Computed values

Formula, Space group, Functional, Remark, Formation energy [eV per atom]
AlScMg₃SiO₈, "Cm, monoclinic", PBEsol, -, -2.91
ordered PbS₀.₇₅Te₀.₂₅, "Fmmm, orthorhombic", PBEsol, -, -0.47
CuAuBa₂As₂, "P6̄m2, hexagonal", PET-MAD-S 1.6 (machine-learned potential), -, -0.98
ordered Ba₀.₅Sr₀.₅GeN₂, "I4̄, tetragonal", MACE-MPA-0 (machine-learned potential), -, -0.53
HfTa4Ir5, P4/mmm, HSE06, doubtful: it includes the strain energy of another functional's geometry, -0.75
Bi₄Sn₂In₅, "P2/m, monoclinic", WC, doubtful: it includes the strain energy of another functional's geometry, 0.04
AuIrLa₃, "Cmcm, orthorhombic", r2SCAN+SOC, doubtful: it includes the strain energy of another functional's geometry, -0.76
Sr2FeO3, Immm, PBEsol, doubtful, -2.29
TaHfCN, "P3m1, trigonal", PBEsol, -, -1.17
Cu6Pd2Sn3, C2/m, PET-OMat-S (machine-learned potential), -, -0.11
double perovskite TaAlCa₂O₆, -, HSE06, -, -3.17
Sc₃AsTe, "P2₁/m, monoclinic", OFR2, doubtful: it includes the strain energy of another functional's geometry, -1.11
ordered SiS₁.₅Se₀.₅, "Cm, monoclinic", PET-OMat-S+D3(BJ) (machine-learned potential), -, -0.66
Bi₄YLa₃, "Cmmm, orthorhombic", r2SCAN, -, -1.27
Ni₂PdPtSi₄, "Pm, monoclinic", r2SCAN, -, -0.53
ordered K₂LiAl₀.₅Ga₀.₅P₂, "I222, orthorhombic", r2SCAN-L, -, -0.71